## InSb (space group Cmcm), +1% biaxial strain in the (010) plane
LDA results
density of electronic states g(E) within roughly 0.4 eV on either side of the Fermi level: 0.422 states/eV per atom

## HfB12 (space group Fm-3m)
AM05 results
density of electronic states g(E) within roughly 0.4 eV on either side of the Fermi level: 0.098 states/eV per atom

## Sn<sub>3</sub>In<sub>6</sub>Te<sub>11</sub>Se (space group Cm)
TASK results
density of electronic states g(E) within roughly 0.4 eV on either side of the Fermi level: 0.203 states/eV per atom

## FeCoAl<sub>4</sub>O<sub>8</sub> (space group F-43m)
HLE17 results
remark: not the ground state
density of electronic states g(E) within roughly 0.4 eV on either side of the Fermi level: 0.333 states/eV per atom
DOS spin polarization near E<sub>F</sub>: -100 %
largest local magnetic moment (spin contribution): 3.644 μ_B

## Au<sub>9</sub>InSn<sub>2</sub> (space group P-6m2)
PBEsol results
density of electronic states g(E) within roughly 0.4 eV on either side of the Fermi level: 0.323 states/eV per atom

## Mo<sub>2</sub>AsN (space group Pmm2)
r²SCAN results
density of electronic states g(E) within roughly 0.4 eV on either side of the Fermi level: 0.595 states/eV per atom

## Ta<sub>2</sub>CrSi<sub>2</sub>C<sub>5</sub> (space group P3m1)
HSE06 results
remark: doubtful
density of electronic states g(E) within roughly 0.4 eV on either side of the Fermi level: 0.152 states/eV per atom
DOS spin polarization near E<sub>F</sub>: -4.16 %
largest local magnetic moment (spin contribution): 2.416 μ_B

## SrIn<sub>5</sub>O<sub>8</sub> (space group F-43m)
PBEsol results
density of electronic states g(E) within roughly 0.4 eV on either side of the Fermi level: 0.089 states/eV per atom